Simulation summary

amorphous HfO2 with 6.7 OH per nm², reaction MoOCl4 → MoOCl4* (in which the surface's O-H bond parts), 1.19 nm² cell, gas at 10 Pa by transition-state theory on rev-vdW-DF2//r²SCAN+rVV10 (remark: this method missed its lab check on sticking probabilities; a structure isn't fully relaxed; includes a rearrangement of the surface; its electronic state is in doubt; one patch of a glass that a learned potential made; other bonds change too; with estimated vibrations) → log10 of the net rate per site in s⁻¹ at 150 °C, ignoring competing reactions -7.0, log10 of the net rate per site in s⁻¹ at 250 °C, ignoring competing reactions -3.3, log10 of the net rate per site in s⁻¹ at 350 °C, ignoring competing reactions -1.2, log10 of the net rate per site in s⁻¹ at 450 °C, ignoring competing reactions -1.3